DFT results

Task: estimate the r²SCAN result for volume diffusion of Cd in fcc Cu (remark: this method missed its lab check).
Answer: excess energy of Cd on a substitutional site over the most favorable Cd configuration there 0.00 eV and substitutional cadmium–copper vacancy pair energy relative to the most stable cadmium state there 0.91 eV